First-principles data

DFT (r2SCAN) predicts that MnRu4Ga3 (space group I4/mmm) has a slope of ln(magnetic moment) vs. ln(volume) of 1.72 and an inverse volume compressibility of 223 GPa. hybrid DFT (HSE06) predicts that KMnCmWO6 (space group P21, monoclinic) has a largest site-projected moment magnitude in the curium atomic spheres of 6.48 Bohr magnetons and a largest sphere-integrated Mn moment magnitude of 4.18 Bohr magnetons. DFT (r2SCAN) gives Al2 N2 O3 Si1 Sr1 (space group P212121, orthorhombic) a pressure derivative of the band gap of 78.1 meV/GPa, a computed hydrostatic deformation potential of the gap (dE_g/dlnV) of -9.68 eV, a computed dE_g^dir/d ln V of -9.68 eV and an inverse volume compressibility of 124 GPa. DFT (r2SCAN) gives Na2 O6 Pd2 Zn1 (space group C2/m, monoclinic) a 3d orbital population per Zn atom (occupied states) of 9.9, a centre of gravity of the occupied Zn 3d states with respect to the top of the valence band of -4.18 eV, a 4d orbital population per Pd atom (occupied states) of 7.9, a centre of gravity of the occupied Pd 4d states with respect to the top of the valence band of -3.65 eV, a 2p orbital population per O atom (occupied states) of 5.0 and a centre of gravity of the occupied O 2p states with respect to the top of the valence band of -2.89 eV. DFT (r2SCAN) gives Ba1 N2 Si1 (space group Pnma, orthorhombic) an electron effective mass m_e* along the a direction of 0.57 m_0, an electron effective mass along the c axis of 1.4 m_0 and an electron effective mass along the b axis of 2.2 m_0. DFT (r2SCAN) gives Sr2Ir3Zn2 (space group C2/m) a magnitude of m_s(Ir) with SOC of 0.22 Bohr magnetons. r2SCAN+rVV10 shifted to the HSE06 gap predicts that K3Bi2PuTe6 (space group C2/m) has a refractive index n for 589 nm light polarised normal to (001) of 2.72, a refractive index along the b axis at 589 nm of 3.07 and an a-axis refractive index at 589 nm of 3.09. DFT (r2SCAN) gives Ga3 Sc3 Zn2 (space group Cmcm, orthorhombic) a modulus of rigidity of 61.1 GPa, an elastic modulus of 149 GPa, a Poisson's ratio σ of 0.22, a calculated density of 5.48 g/cm3, an inverse volume compressibility of 89.9 GPa and a universal elastic anisotropy index of 0.11.